Relaxed structures from a DFT study of Co substituting for Al at the Σ5 (210)[001] symmetric tilt grain boundary in CsCl-type RuAl

They can include metastable forms and reference structures, such as a clean host or a free molecule. Learned potentials proposed many of the starting structures, and made any amorphous part.

A periodic cell (Al101CoRu102, net moment 3.1 μB), relaxed in r2SCAN with the first 36 atoms held:
204
Lattice="8.9491 0 0 0 13.3405 0 0 0 23.1187" pbc="T T T"
Al 1.492 8.792 0.239
Al 4.475 8.792 0.239
Al 7.458 8.792 0.239
Ru 0 10.866 0.193
Ru 2.983 10.866 0.193
Ru 5.966 10.866 0.193
Al 1.492 2.019 0.323
Al 4.475 2.019 0.323
Al 7.458 2.019 0.323
Ru 0 4.009 0.529
Ru 2.983 4.009 0.529
Ru 5.966 4.009 0.529
Al 1.492 5.805 1.626
Al 4.475 5.805 1.626
Al 7.458 5.805 1.626
Al 1.492 12.457 1.63
Al 4.475 12.457 1.63
Al 7.458 12.457 1.63
Ru 0 7.885 1.984
Ru 2.983 7.885 1.984
Ru 5.966 7.885 1.984
Al 1.492 3.628 21.249
Al 4.475 3.628 21.249
Al 7.458 3.628 21.249
Ru 0 8.159 21.508
Ru 2.983 8.159 21.508
Ru 5.966 8.159 21.508
Ru 0 1.497 21.608
Ru 2.983 1.497 21.608
Ru 5.966 1.497 21.608
Al 1.492 12.789 22.153
Al 4.475 12.789 22.153
Al 7.458 12.789 22.153
Ru 1.492 6.187 22.344
Ru 4.475 6.187 22.344
Ru 7.458 6.187 22.344
Ru 0 1.17 2.054
Ru 2.983 1.169 2.054
Ru 5.966 1.17 2.053
Al 1.492 3.221 2.716
Al 4.475 3.22 2.717
Al 7.458 3.22 2.717
Al 1.492 9.862 2.738
Al 4.474 9.864 2.733
Al 7.458 9.864 2.733
Ru 0.001 5.17 3.468
Ru 2.983 5.17 3.469
Ru 5.966 5.169 3.465
Ru 0.001 11.802 3.462
Ru 2.983 11.801 3.462
Ru 5.966 11.801 3.459
Al 1.492 0.495 4.099
Al 4.476 0.496 4.097
Al 7.456 0.496 4.096
Al 1.492 7.205 4.059
Al 4.474 7.205 4.056
Al 7.458 7.205 4.057
Ru 0.001 2.491 4.71
Ru 2.983 2.491 4.71
Ru 5.966 2.494 4.711
Ru 2.985 9.178 4.723
Ru 5.966 9.175 4.716
Ru 8.947 9.178 4.723
Al 1.491 4.462 5.454
Al 4.474 4.461 5.452
Al 7.458 4.461 5.452
Al 1.492 11.117 5.519
Al 4.48 11.121 5.511
Al 7.453 11.12 5.511
Ru 5.966 6.51 6.049
Ru 2.986 6.51 6.054
Ru 8.946 6.511 6.055
Ru 2.987 13.134 6.081
Ru 5.966 13.142 6.082
Ru 8.946 13.134 6.081
Al 1.491 1.823 6.707
Al 4.471 1.822 6.705
Al 7.462 1.822 6.705
Al 1.491 8.497 6.683
Al 4.476 8.505 6.689
Al 7.456 8.505 6.689
Ru 2.985 3.8 7.447
Ru 5.966 3.797 7.444
Ru 8.947 3.8 7.447
Ru 5.966 10.405 7.539
Ru 0.011 10.399 7.573
Ru 2.972 10.399 7.574
Al 1.492 5.818 7.962
Al 4.478 5.816 7.964
Al 7.454 5.816 7.964
Al 1.492 12.501 8.033
Al 4.482 12.488 8.041
Al 7.451 12.488 8.042
Ru 2.985 1.173 8.739
Ru 5.966 1.178 8.733
Ru 8.948 1.173 8.739
Ru 0.012 7.808 8.784
Ru 2.972 7.809 8.783
Ru 5.966 7.786 8.782
Al 1.491 3.1 9.469
Al 4.47 3.099 9.47
Al 7.463 3.099 9.47
Co 1.491 9.684 9.633
Al 4.474 9.718 9.673
Al 7.459 9.718 9.672
Ru 0.004 5.221 9.957
Ru 2.98 5.22 9.957
Ru 5.967 5.198 9.956
Ru 0.01 11.834 10.026
Ru 2.974 11.834 10.026
Ru 5.966 11.845 10.061
Al 1.492 0.55 10.602
Al 4.476 0.552 10.599
Al 7.457 0.552 10.599
Ru 4.483 7.199 10.769
Ru 7.447 7.2 10.769
Ru 1.493 7.259 10.751
Ru 0.001 2.481 11.762
Ru 2.982 2.481 11.761
Ru 5.966 2.483 11.766
Al 1.492 4.566 11.801
Al 4.47 4.559 11.799
Al 7.463 4.559 11.799
Al 1.492 11.277 11.857
Al 4.457 11.309 11.877
Al 7.476 11.309 11.877
Ru 0.011 9.288 12.097
Ru 2.972 9.287 12.096
Ru 5.966 9.328 12.111
Al 1.491 0.876 13.192
Al 4.472 0.87 13.191
Al 7.46 0.87 13.191
Al 1.492 7.496 13.199
Al 4.481 7.519 13.191
Al 7.453 7.519 13.191
Ru 5.966 5.448 13.546
Ru 2.985 5.442 13.558
Ru 8.948 5.442 13.558
Ru 0.009 12.158 13.604
Ru 2.974 12.159 13.604
Ru 5.966 12.161 13.597
Al 1.492 3.464 14.29
Al 4.479 3.464 14.29
Al 7.454 3.464 14.29
Al 1.492 10.107 14.278
Al 4.474 10.116 14.276
Al 7.458 10.116 14.276
Ru 2.983 1.532 15.025
Ru 5.966 1.53 15.023
Ru 8.948 1.531 15.026
Ru 2.986 8.164 15.026
Ru 5.966 8.167 15.03
Ru 8.946 8.164 15.026
Al 1.492 6.132 15.628
Al 4.477 6.131 15.624
Al 7.456 6.131 15.624
Al 4.475 12.834 15.648
Al 7.457 12.834 15.648
Al 1.492 12.838 15.655
Ru 0 4.16 16.281
Ru 2.984 4.16 16.281
Ru 5.966 4.161 16.281
Ru 0.001 10.844 16.265
Ru 2.983 10.844 16.265
Ru 5.966 10.842 16.266
Al 1.492 8.872 17.008
Al 4.473 8.874 17.012
Al 7.46 8.874 17.012
Al 1.492 2.223 17.084
Al 4.475 2.223 17.083
Al 7.457 2.223 17.083
Ru 2.984 0.2 17.637
Ru 5.966 0.199 17.635
Ru 8.948 0.2 17.637
Ru -0.001 6.827 17.615
Ru 2.984 6.827 17.614
Ru 5.967 6.827 17.615
Al 1.492 4.838 18.261
Al 4.475 4.837 18.262
Al 7.458 4.837 18.262
Al 1.492 11.517 18.259
Al 4.474 11.517 18.259
Al 7.458 11.517 18.259
Ru 0.001 9.54 18.998
Ru 2.983 9.54 18.998
Ru 5.967 9.541 18.999
Ru 0.001 2.937 19.113
Ru 2.984 2.937 19.113
Ru 5.966 2.936 19.113
Al 1.492 7.515 19.527
Al 4.475 7.516 19.528
Al 7.458 7.516 19.528
Al 1.492 0.854 19.596
Al 4.475 0.854 19.596
Al 7.457 0.854 19.597
Ru 0.001 12.17 20.286
Ru 2.983 12.171 20.286
Ru 5.966 12.17 20.286
Ru 0 5.55 20.364
Ru 2.983 5.55 20.364
Ru 5.966 5.551 20.363
Al 1.492 10.255 21.021
Al 4.474 10.255 21.021
Al 7.458 10.255 21.021

A periodic cell (Al101CoRu102, net moment 3.7 μB), relaxed in r2SCAN with the first 36 atoms held:
204
Lattice="8.9491 0 0 0 13.3405 0 0 0 23.1187" pbc="T T T"
Al 1.492 8.792 0.239
Al 4.475 8.792 0.239
Al 7.458 8.792 0.239
Ru 0 10.866 0.193
Ru 2.983 10.866 0.193
Ru 5.966 10.866 0.193
Al 1.492 2.019 0.323
Al 4.475 2.019 0.323
Al 7.458 2.019 0.323
Ru 0 4.009 0.529
Ru 2.983 4.009 0.529
Ru 5.966 4.009 0.529
Al 1.492 5.805 1.626
Al 4.475 5.805 1.626
Al 7.458 5.805 1.626
Al 1.492 12.457 1.63
Al 4.475 12.457 1.63
Al 7.458 12.457 1.63
Ru 0 7.885 1.984
Ru 2.983 7.885 1.984
Ru 5.966 7.885 1.984
Al 1.492 3.628 21.249
Al 4.475 3.628 21.249
Al 7.458 3.628 21.249
Ru 0 8.159 21.508
Ru 2.983 8.159 21.508
Ru 5.966 8.159 21.508
Ru 0 1.497 21.608
Ru 2.983 1.497 21.608
Ru 5.966 1.497 21.608
Al 1.492 12.789 22.153
Al 4.475 12.789 22.153
Al 7.458 12.789 22.153
Ru 1.492 6.187 22.344
Ru 4.475 6.187 22.344
Ru 7.458 6.187 22.344
Ru 5.966 1.167 2.048
Ru 0.001 1.166 2.051
Ru 2.983 1.166 2.051
Al 1.492 3.217 2.717
Al 4.475 3.218 2.714
Al 7.458 3.218 2.714
Al 1.492 9.86 2.742
Al 4.472 9.861 2.739
Al 7.46 9.861 2.739
Ru 0 5.163 3.466
Ru 2.983 5.163 3.466
Ru 5.966 5.166 3.465
Ru -0.001 11.804 3.468
Ru 2.985 11.804 3.469
Ru 5.966 11.795 3.461
Al 1.492 0.493 4.094
Al 4.478 0.494 4.088
Al 7.454 0.494 4.087
Al 1.492 7.2 4.059
Al 4.476 7.201 4.057
Al 7.457 7.201 4.058
Ru 2.986 2.48 4.707
Ru 5.966 2.488 4.705
Ru 8.946 2.48 4.706
Ru 2.985 9.167 4.727
Ru 5.966 9.169 4.723
Ru 8.948 9.167 4.727
Al 4.473 4.454 5.449
Al 7.46 4.454 5.45
Al 1.491 4.453 5.45
Al 1.492 11.1 5.511
Al 4.474 11.107 5.52
Al 7.459 11.107 5.519
Ru 5.966 6.499 6.05
Ru -0.001 6.499 6.052
Ru 2.983 6.499 6.052
Ru 0.013 13.126 6.1
Ru 2.971 13.127 6.1
Ru 5.967 13.13 6.068
Al 1.492 1.831 6.694
Al 4.479 1.817 6.698
Al 7.454 1.817 6.698
Al 1.492 8.486 6.699
Al 4.477 8.483 6.698
Al 7.455 8.483 6.698
Ru 2.986 3.79 7.444
Ru 5.966 3.794 7.438
Ru 8.946 3.79 7.445
Ru 5.966 10.385 7.542
Ru 0.017 10.41 7.56
Ru 2.967 10.41 7.561
Al 1.492 5.822 7.965
Al 4.476 5.821 7.966
Al 7.456 5.822 7.966
Co 1.491 12.46 8.028
Al 4.495 12.47 8.04
Al 7.438 12.471 8.041
Ru 0.006 1.139 8.707
Ru 2.978 1.139 8.708
Ru 5.966 1.17 8.728
Ru 2.986 7.794 8.801
Ru 5.966 7.787 8.811
Ru 8.946 7.794 8.801
Al 1.492 3.071 9.456
Al 4.473 3.079 9.461
Al 7.46 3.079 9.462
Al 1.491 9.7 9.707
Al 4.478 9.717 9.686
Al 7.455 9.717 9.686
Ru 0.002 5.177 9.944
Ru 2.983 5.177 9.944
Ru 5.967 5.176 9.947
Ru 0.006 11.837 10.027
Ru 2.978 11.837 10.026
Ru 5.966 11.842 10.064
Al 1.492 0.547 10.592
Al 4.471 0.548 10.592
Al 7.463 0.547 10.592
Ru 1.491 7.146 10.784
Ru 4.469 7.146 10.785
Ru 7.462 7.146 10.785
Ru 0 2.471 11.748
Ru 2.983 2.471 11.747
Ru 5.966 2.469 11.744
Al 1.492 4.545 11.795
Al 4.475 4.545 11.797
Al 7.458 4.545 11.796
Al 1.492 11.335 11.881
Al 4.466 11.33 11.886
Al 7.465 11.33 11.886
Ru 0 9.342 12.082
Ru 2.983 9.341 12.082
Ru 5.966 9.339 12.083
Al 1.491 0.883 13.189
Al 4.474 0.883 13.19
Al 7.458 0.883 13.189
Al 1.492 7.543 13.181
Al 4.474 7.54 13.183
Al 7.459 7.541 13.183
Ru 0.001 5.459 13.539
Ru 2.983 5.459 13.539
Ru 5.966 5.458 13.54
Ru 0.001 12.174 13.619
Ru 2.982 12.174 13.619
Ru 5.966 12.175 13.61
Al 1.492 3.481 14.295
Al 4.474 3.482 14.297
Al 7.459 3.482 14.297
Al 1.492 10.123 14.273
Al 4.475 10.124 14.273
Al 7.457 10.124 14.273
Ru 0 1.544 15.023
Ru 2.982 1.544 15.023
Ru 5.966 1.544 15.024
Ru 0 8.176 15.022
Ru 2.983 8.176 15.022
Ru 5.966 8.176 15.023
Al 1.492 6.141 15.614
Al 4.475 6.141 15.615
Al 7.458 6.141 15.615
Al 1.491 12.848 15.658
Al 4.475 12.848 15.657
Al 7.457 12.848 15.656
Ru 0.001 4.173 16.281
Ru 2.983 4.173 16.281
Ru 5.967 4.173 16.281
Ru 0 10.851 16.267
Ru 2.983 10.851 16.267
Ru 5.966 10.851 16.266
Al 1.492 8.881 17.009
Al 4.474 8.881 17.009
Al 7.459 8.881 17.009
Al 1.492 2.231 17.082
Al 4.474 2.231 17.082
Al 7.458 2.232 17.082
Ru 0 0.207 17.639
Ru 2.983 0.207 17.639
Ru 5.966 0.207 17.639
Ru 0 6.834 17.61
Ru 2.984 6.834 17.61
Ru 5.967 6.835 17.61
Al 1.492 4.845 18.262
Al 4.475 4.845 18.261
Al 7.458 4.845 18.261
Al 1.492 11.521 18.259
Al 4.475 11.522 18.259
Al 7.458 11.522 18.259
Ru 0 9.544 18.998
Ru 2.984 9.544 18.998
Ru 5.966 9.544 18.998
Ru 0.001 2.942 19.112
Ru 2.984 2.942 19.112
Ru 5.967 2.942 19.112
Al 1.492 7.519 19.525
Al 4.475 7.519 19.525
Al 7.458 7.519 19.525
Al 1.492 0.86 19.598
Al 4.475 0.859 19.598
Al 7.458 0.859 19.598
Ru 0.001 12.173 20.285
Ru 2.983 12.173 20.285
Ru 5.966 12.173 20.285
Ru 0 5.553 20.363
Ru 2.983 5.553 20.363
Ru 5.966 5.553 20.363
Al 1.492 10.256 21.021
Al 4.475 10.256 21.021
Al 7.458 10.256 21.021

A periodic cell (Al101CoRu102, net moment 3.2 μB), relaxed in r2SCAN with the first 36 atoms held:
204
Lattice="8.9491 0 0 0 13.3405 0 0 0 23.1187" pbc="T T T"
Al 1.492 8.792 0.239
Al 4.475 8.792 0.239
Al 7.458 8.792 0.239
Ru 0 10.866 0.193
Ru 2.983 10.866 0.193
Ru 5.966 10.866 0.193
Al 1.492 2.019 0.323
Al 4.475 2.019 0.323
Al 7.458 2.019 0.323
Ru 0 4.009 0.529
Ru 2.983 4.009 0.529
Ru 5.966 4.009 0.529
Al 1.492 5.805 1.626
Al 4.475 5.805 1.626
Al 7.458 5.805 1.626
Al 1.492 12.457 1.63
Al 4.475 12.457 1.63
Al 7.458 12.457 1.63
Ru 0 7.885 1.984
Ru 2.983 7.885 1.984
Ru 5.966 7.885 1.984
Al 1.492 3.628 21.249
Al 4.475 3.628 21.249
Al 7.458 3.628 21.249
Ru 0 8.159 21.508
Ru 2.983 8.159 21.508
Ru 5.966 8.159 21.508
Ru 0 1.497 21.608
Ru 2.983 1.497 21.608
Ru 5.966 1.497 21.608
Al 1.492 12.789 22.153
Al 4.475 12.789 22.153
Al 7.458 12.789 22.153
Ru 1.492 6.187 22.344
Ru 4.475 6.187 22.344
Ru 7.458 6.187 22.344
Ru 0 1.168 2.053
Ru 2.983 1.168 2.053
Ru 5.966 1.168 2.053
Al 1.492 3.217 2.718
Al 4.475 3.218 2.716
Al 7.458 3.218 2.716
Al 1.492 9.862 2.741
Al 4.474 9.862 2.738
Al 7.458 9.862 2.739
Ru 0.001 5.166 3.468
Ru 2.983 5.166 3.468
Ru 5.967 5.165 3.468
Ru 0 11.801 3.466
Ru 2.983 11.8 3.466
Ru 5.966 11.799 3.464
Al 1.492 0.494 4.098
Al 4.475 0.494 4.096
Al 7.458 0.494 4.096
Al 1.492 7.203 4.059
Al 4.475 7.202 4.058
Al 7.458 7.202 4.058
Ru 2.985 2.489 4.712
Ru 5.966 2.49 4.713
Ru 8.948 2.489 4.712
Ru 2.985 9.17 4.725
Ru 5.966 9.171 4.723
Ru 8.948 9.17 4.725
Al 1.492 4.454 5.458
Al 4.472 4.455 5.459
Al 7.461 4.455 5.459
Al 1.492 11.111 5.519
Al 4.474 11.112 5.522
Al 7.459 11.112 5.522
Ru 0.001 6.502 6.052
Ru 2.982 6.501 6.052
Ru 5.966 6.503 6.051
Ru 2.986 13.14 6.086
Ru 5.967 13.137 6.08
Ru 8.947 13.139 6.087
Al 1.492 1.816 6.699
Al 4.477 1.818 6.713
Al 7.455 1.818 6.713
Al 1.492 8.492 6.698
Al 4.477 8.493 6.7
Al 7.456 8.493 6.699
Ru 5.966 3.794 7.449
Ru 0.006 3.777 7.459
Ru 2.977 3.778 7.459
Ru 2.986 10.396 7.557
Ru 5.966 10.401 7.553
Ru 8.947 10.396 7.557
Al 1.491 5.822 7.966
Al 4.472 5.822 7.96
Al 7.461 5.822 7.961
Al 1.492 12.469 8.022
Al 4.484 12.486 8.036
Al 7.449 12.486 8.036
Ru 5.966 1.171 8.747
Ru 0.039 1.153 8.761
Ru 2.945 1.154 8.76
Ru 2.985 7.79 8.801
Ru 5.966 7.791 8.803
Ru 8.948 7.791 8.802
Al 1.492 3.07 9.539
Al 4.468 3.081 9.474
Al 7.466 3.081 9.474
Al 1.492 9.718 9.676
Al 4.48 9.721 9.684
Al 7.452 9.721 9.684
Ru 2.987 5.189 9.942
Ru 5.967 5.188 9.937
Ru 8.946 5.189 9.942
Ru 0.009 11.859 10.024
Ru 2.975 11.86 10.024
Ru 5.967 11.857 10.057
Al 4.455 0.566 10.614
Al 7.479 0.566 10.614
Co 1.492 0.495 10.71
Ru 1.492 7.165 10.782
Ru 4.471 7.161 10.784
Ru 7.46 7.161 10.784
Ru 2.986 2.549 11.81
Ru 5.966 2.479 11.763
Ru 8.946 2.549 11.811
Al 1.492 4.607 11.8
Al 4.491 4.58 11.797
Al 7.442 4.58 11.797
Al 1.492 11.339 11.875
Al 4.458 11.337 11.877
Al 7.475 11.337 11.877
Ru 0.003 9.341 12.084
Ru 2.98 9.341 12.085
Ru 5.966 9.351 12.082
Al 1.491 0.878 13.124
Al 4.468 0.887 13.196
Al 7.463 0.887 13.196
Al 1.492 7.542 13.186
Al 4.479 7.549 13.185
Al 7.454 7.549 13.185
Ru 2.991 5.471 13.546
Ru 8.942 5.47 13.546
Ru 5.966 5.47 13.557
Ru 0.006 12.173 13.62
Ru 2.977 12.173 13.62
Ru 5.966 12.182 13.601
Al 1.492 3.473 14.253
Al 4.465 3.473 14.271
Al 7.467 3.473 14.271
Al 1.492 10.124 14.273
Al 4.476 10.131 14.271
Al 7.456 10.131 14.271
Ru 0.012 1.539 15.012
Ru 2.971 1.539 15.012
Ru 5.966 1.547 15.025
Ru 2.985 8.179 15.024
Ru 5.966 8.182 15.027
Ru 8.948 8.179 15.024
Al 1.492 6.142 15.612
Al 4.473 6.143 15.619
Al 7.46 6.143 15.619
Al 1.491 12.852 15.656
Al 4.474 12.851 15.653
Al 7.458 12.851 15.653
Ru 0.004 4.168 16.268
Ru 2.98 4.168 16.268
Ru 5.967 4.168 16.269
Ru -0.001 10.853 16.266
Ru 2.984 10.853 16.267
Ru 5.966 10.854 16.265
Al 1.492 8.883 17.008
Al 4.474 8.883 17.01
Al 7.459 8.883 17.01
Al 1.492 2.229 17.078
Al 4.47 2.23 17.074
Al 7.462 2.23 17.074
Ru 0 0.207 17.638
Ru 2.983 0.208 17.638
Ru 5.966 0.209 17.636
Ru 0.002 6.833 17.61
Ru 2.982 6.833 17.61
Ru 5.967 6.834 17.611
Al 1.492 4.842 18.255
Al 4.475 4.842 18.252
Al 7.459 4.842 18.252
Al 1.492 11.522 18.259
Al 4.475 11.523 18.259
Al 7.457 11.523 18.259
Ru 0.001 9.544 18.998
Ru 2.983 9.544 18.998
Ru 5.966 9.544 18.998
Ru 0 2.943 19.11
Ru 2.984 2.943 19.109
Ru 5.967 2.942 19.108
Al 1.492 7.518 19.526
Al 4.474 7.518 19.525
Al 7.458 7.518 19.525
Al 1.492 0.861 19.597
Al 4.475 0.86 19.597
Al 7.457 0.86 19.596
Ru 0 12.173 20.285
Ru 2.983 12.173 20.285
Ru 5.966 12.174 20.285
Ru 0 5.552 20.361
Ru 2.983 5.552 20.361
Ru 5.966 5.552 20.361
Al 1.492 10.257 21.021
Al 4.475 10.257 21.021
Al 7.458 10.257 21.02

A periodic cell (Al101CoRu102, net moment 3.4 μB), relaxed in r2SCAN with the first 36 atoms held:
204
Lattice="8.9491 0 0 0 13.3405 0 0 0 23.1187" pbc="T T T"
Al 1.492 8.792 0.239
Al 4.475 8.792 0.239
Al 7.458 8.792 0.239
Ru 0 10.866 0.193
Ru 2.983 10.866 0.193
Ru 5.966 10.866 0.193
Al 1.492 2.019 0.323
Al 4.475 2.019 0.323
Al 7.458 2.019 0.323
Ru 0 4.009 0.529
Ru 2.983 4.009 0.529
Ru 5.966 4.009 0.529
Al 1.492 5.805 1.626
Al 4.475 5.805 1.626
Al 7.458 5.805 1.626
Al 1.492 12.457 1.63
Al 4.475 12.457 1.63
Al 7.458 12.457 1.63
Ru 0 7.885 1.984
Ru 2.983 7.885 1.984
Ru 5.966 7.885 1.984
Al 1.492 3.628 21.249
Al 4.475 3.628 21.249
Al 7.458 3.628 21.249
Ru 0 8.159 21.508
Ru 2.983 8.159 21.508
Ru 5.966 8.159 21.508
Ru 0 1.497 21.608
Ru 2.983 1.497 21.608
Ru 5.966 1.497 21.608
Al 1.492 12.789 22.153
Al 4.475 12.789 22.153
Al 7.458 12.789 22.153
Ru 1.492 6.187 22.344
Ru 4.475 6.187 22.344
Ru 7.458 6.187 22.344
Ru 5.966 1.166 2.05
Ru 0 1.169 2.055
Ru 2.983 1.169 2.055
Al 1.492 3.218 2.719
Al 4.476 3.219 2.715
Al 7.457 3.219 2.715
Al 1.492 9.86 2.741
Al 4.475 9.861 2.739
Al 7.458 9.861 2.74
Ru 0 5.167 3.466
Ru 2.983 5.167 3.466
Ru 5.966 5.168 3.465
Ru 0.001 11.799 3.466
Ru 2.983 11.799 3.466
Ru 5.966 11.798 3.463
Al 1.491 0.497 4.094
Al 4.475 0.494 4.094
Al 7.458 0.494 4.094
Al 1.492 7.203 4.061
Al 4.476 7.203 4.056
Al 7.457 7.203 4.056
Ru 2.988 2.495 4.713
Ru 5.966 2.49 4.707
Ru 8.945 2.496 4.713
Ru 2.985 9.169 4.726
Ru 5.966 9.171 4.726
Ru 8.948 9.168 4.726
Al 1.492 4.462 5.451
Al 4.478 4.462 5.45
Al 7.454 4.461 5.45
Al 1.491 11.11 5.522
Al 4.477 11.11 5.522
Al 7.457 11.11 5.522
Ru 2.988 6.502 6.052
Ru 5.966 6.51 6.051
Ru 8.944 6.502 6.051
Ru 2.986 13.133 6.082
Ru 5.967 13.135 6.078
Ru 8.947 13.134 6.082
Al 1.492 1.81 6.684
Al 4.48 1.823 6.702
Al 7.452 1.823 6.701
Al 1.491 8.493 6.7
Al 4.476 8.495 6.708
Al 7.457 8.495 6.708
Ru 5.966 3.798 7.436
Ru 0.021 3.785 7.469
Ru 2.961 3.786 7.469
Ru 0 10.399 7.554
Ru 2.984 10.398 7.553
Ru 5.966 10.4 7.554
Al 1.491 5.842 7.957
Al 4.482 5.826 7.962
Al 7.451 5.825 7.962
Al 1.492 12.477 8.036
Al 4.479 12.477 8.039
Al 7.454 12.477 8.038
Ru 0.011 1.179 8.717
Ru 2.974 1.18 8.717
Ru 5.967 1.163 8.73
Ru 0.001 7.791 8.809
Ru 2.981 7.791 8.809
Ru 5.966 7.792 8.826
Co 1.492 3.097 9.465
Al 4.481 3.08 9.472
Al 7.452 3.081 9.472
Al 1.492 9.719 9.685
Al 4.473 9.718 9.69
Al 7.46 9.718 9.69
Ru 0.001 5.175 9.918
Ru 2.984 5.175 9.918
Ru 5.967 5.182 9.949
Ru 0.001 11.856 10.048
Ru 2.982 11.856 10.048
Ru 5.967 11.847 10.055
Al 1.492 0.574 10.598
Al 4.469 0.556 10.595
Al 7.464 0.556 10.595
Ru 1.491 7.143 10.789
Ru 4.454 7.136 10.792
Ru 7.476 7.136 10.792
Ru 0.007 2.478 11.79
Ru 2.976 2.478 11.789
Ru 5.966 2.477 11.761
Al 1.492 4.55 11.777
Al 4.468 4.553 11.792
Al 7.465 4.553 11.792
Al 1.491 11.33 11.884
Al 4.47 11.328 11.885
Al 7.462 11.328 11.885
Ru 0.003 9.334 12.078
Ru 2.979 9.334 12.078
Ru 5.966 9.344 12.086
Al 1.492 0.871 13.199
Al 4.476 0.875 13.194
Al 7.455 0.874 13.194
Al 1.492 7.54 13.185
Al 4.478 7.541 13.184
Al 7.455 7.54 13.184
Ru 0.003 5.461 13.536
Ru 2.981 5.461 13.537
Ru 5.966 5.456 13.538
Ru 0.001 12.168 13.62
Ru 2.983 12.168 13.619
Ru 5.966 12.168 13.615
Al 1.492 3.47 14.274
Al 4.471 3.474 14.28
Al 7.462 3.474 14.279
Al 1.492 10.119 14.274
Al 4.476 10.119 14.273
Al 7.456 10.119 14.273
Ru 2.985 1.54 15.025
Ru 5.966 1.541 15.027
Ru 8.946 1.54 15.025
Ru -0.001 8.174 15.024
Ru 2.984 8.174 15.024
Ru 5.966 8.173 15.025
Al 1.492 6.139 15.613
Al 4.475 6.136 15.612
Al 7.458 6.136 15.612
Al 1.492 12.847 15.662
Al 4.476 12.845 15.659
Al 7.456 12.845 15.66
Ru 0.002 4.168 16.273
Ru 2.982 4.168 16.273
Ru 5.967 4.167 16.273
Ru 0 10.848 16.267
Ru 2.983 10.848 16.267
Ru 5.966 10.848 16.268
Al 1.492 8.878 17.009
Al 4.475 8.879 17.01
Al 7.458 8.879 17.01
Al 1.492 2.227 17.079
Al 4.474 2.23 17.082
Al 7.458 2.229 17.082
Ru -0.001 0.205 17.64
Ru 2.984 0.205 17.64
Ru 5.966 0.206 17.64
Ru 0 6.832 17.609
Ru 2.984 6.831 17.609
Ru 5.967 6.831 17.609
Al 1.492 4.843 18.257
Al 4.475 4.842 18.255
Al 7.459 4.842 18.256
Al 1.492 11.52 18.26
Al 4.475 11.52 18.26
Al 7.458 11.52 18.26
Ru 0.001 9.542 18.999
Ru 2.983 9.542 18.999
Ru 5.966 9.542 18.999
Ru 0.001 2.942 19.11
Ru 2.983 2.942 19.11
Ru 5.967 2.942 19.111
Al 1.492 7.516 19.525
Al 4.475 7.516 19.525
Al 7.458 7.516 19.525
Al 1.492 0.859 19.598
Al 4.475 0.859 19.598
Al 7.458 0.859 19.598
Ru 0.001 12.172 20.286
Ru 2.983 12.172 20.286
Ru 5.966 12.172 20.285
Ru 0 5.552 20.362
Ru 2.984 5.552 20.362
Ru 5.966 5.552 20.362
Al 1.492 10.256 21.021
Al 4.475 10.256 21.021
Al 7.458 10.256 21.021
